Simulation summary

According to HSE06 hybrid DFT, a slab cut parallel to the (101) plane of Al₃Nb₅ (t ≈ 11 Å, outermost Nb atoms replaced with Hf) has a theoretical band gap E_g of 0.00 eV.
According to SOGGA, SnLiRbF₆ (space group P312, No. 149) has a theoretical band gap E_g of 5.67 eV.
At the HSE06 hybrid DFT level, a sheet of InNbO3 (space group R-3) (2 layers) shows a theoretical band gap E_g of 1.34 eV.
According to r2SCAN meta-GGA, K₃F₂Br(100) (space group Immm, No. 71) (thickness t = 10.7 Å) has a theoretical band gap E_g of 4.28 eV.
According to r2SCAN meta-GGA, In₂Hg₂Sr (space group I4/mmm, No. 139) has a theoretical band gap E_g of 0.00 eV.
According to HSE06 hybrid DFT, VW3N4 (space group Imm2) has a theoretical band gap E_g of 0.00 eV.
At the HSE06 hybrid DFT level, Rh₂NbCa (space group P4/mmm, No. 123) shows a theoretical band gap E_g of 0.00 eV.
At the HISS+SOC level, Mo₂VNb (space group Fm-3m, No. 225) shows a theoretical band gap E_g of 0.00 eV.
At the HSE06 hybrid DFT level, Al₄Ni₃Ru(110) (space group P4/mmm, No. 123) (thickness t = 8.3 Å) shows a theoretical band gap E_g of 0.00 eV.
At the DFT (PBEsol) level, AuPt₅Ca₆(001) (space group Immm, No. 71) (thickness t = 22.0 Å) shows a theoretical band gap E_g of 0.00 eV.
At the HSE12s level, Zn₂MgSrGe₂(11-20) (space group P-3m1, No. 164) (thickness t = 6.4 Å) shows a theoretical band gap E_g of 0.00 eV.
At the HSE12 level, ordered Sn₀.₆Ge₀.₄Se₂ (space group C2/m, No. 12) shows a theoretical band gap E_g of 1.02 eV.
At the LDA (VWN) level, CuPtFe (space group Imm2, No. 44) shows a theoretical band gap E_g of 0.00 eV.
According to DFT-LDA, CaCO₃(001) (space group P-1, No. 2) (thickness t = 18.7 Å) has a theoretical band gap E_g of 4.41 eV.
At the HSE06@PBE level, KO₃Br (space group R3m, No. 160) shows a theoretical band gap E_g of 5.01 eV.
At the DFT (PBEsol) level, Al₂Ga₃ScN₆ (space group P2, No. 3) (remark: doubtful: it relaxed to a cell whose proportions differ from the given one's by over 8%) shows a theoretical band gap E_g of 2.86 eV.